Computed values

the reaction CH3CH(CH3)OH* → CH3CH(CH2)OH* + H* on Mo(110) precovered with 1.8 CH2CHCHCH2 per nm², 1.12 nm² cell | harmonic transition-state theory on optB88-vdW//rev-vdW-DF2 (remark: the same calculation in rev-vdW-DF2 missed its lab check on clean surfaces' barriers; the layer has a lower arrangement that the search missed; any barrier to entering the layer is left out; may be too fast, as any rise to the separated fragments isn't counted) | base-10 logarithm of the reaction probability per incident gas molecule at 300 °C, if not blocked by the layer -2.2